First-principles data

Q: What does rev-vdW-DF2 give for adsorbed layer of N atoms on Al-terminated NiAl(100) (slab cell with a surface area of 1.0 nm²)?
A: The electron work function at a surface coverage of 1.0 nm⁻² is 4.13 eV, the mean Bader charge per adsorbate at 1.0 per nm² is -2.29 e, the electron work function at a surface coverage of 4.0 nm⁻² is 3.96 eV and the mean Bader charge per adsorbate at 4.0 per nm² is -2.29 e.